Calculated properties

monoclinic Hf6CoNi3Si6 [Cm, no. 8], -0.75% equibiaxial strain in (001) by PBEsol => a-axis length 9.708 angstrom, lattice constant b 3.773 angstrom, lattice constant c 12.83 angstrom, density 10.42 g/cm³, avg. NN distance r_NN 2.421 angstrom, minimum distance from Si to its nearest neighbors 2.232 angstrom
Ge4WSnO8 [P2/m] by r2SCAN (remark: doubtful: it includes the strain energy of another functional's geometry) => formation enthalpy -1.4 eV atom⁻¹
ZnBi2Te4, sheet by HSE06@PBE => CBM depth below vacuum 4.3 eV
monoclinic ordered K0.5Na0.5HSe [Pm, no. 6] by PBE => CBM effective mass 0.32 m₀
ferroelectric NaNO2, -1% uniaxial strain parallel to [010] by PBE => longest N bond length in the first coordination shell 1.273 angstrom, average transverse strain 0.329 %
tetragonal ordered TiGa0.5Al0.5 [P4/mmm, no. 123], +0.75% equibiaxial strain in (001) by PBE => a-axis length 2.847 angstrom, lattice constant c 7.966 angstrom, density 4.948 g/cm³, avg. NN distance r_NN 2.819 angstrom, minimum distance from Ti to its nearest neighbors 2.810 angstrom, longest Ti bond length in the first coordination shell 2.854 angstrom
tetragonal LaScAl2O6 [I-42m, no. 121] by CHGNet 0.3.0 (machine-learned potential) => lowest q = 0 optical phonon frequency ν_opt (minus sign if imaginary) -216.1 cm⁻¹
triclinic ordered In0.5Ga0.5P0.5Sb0.25As0.25 [P1, no. 1] by PET-MAD-S 1.6 (machine-learned potential) => Voigt–Reuss–Hill shear modulus 32.40 GPa, Hill Young's modulus E_H 82.38 GPa, maximum phonon frequency at Γ (simulation cell) 343.3 cm⁻¹, configurational energy relative to the ordered Pm structure containing 62% unlike pairs 10.27 meV atom⁻¹, Poisson's ratio from the Hill-averaged bulk and shear moduli 0.271, theoretical Vickers hardness (H_v, empirical model) 4.893 GPa
Ge3Si5 [Cmm2], at 6 GPa by Tersoff (force field) => atomic volume 20 Å^3/atom
monoclinic ordered SnMoS1.5Te2.5 [Pm, no. 6] by r2SCAN+D3(BJ) (remark: doubtful) => average DOS within approximately ±0.4 eV of the Fermi level 0.316 states/eV per atom
orthorhombic K2OsCl4Br2 [Imm2, no. 44], at 0.5 GPa by PBEsol => magnetic moment per atom 0.2 μ_B/atom
hexagonal Zr5AuSn3 [P63/mcm, no. 193] by r2SCAN+rVV10 => average DOS within approximately ±0.4 eV of the Fermi level 0.725 states/eV per atom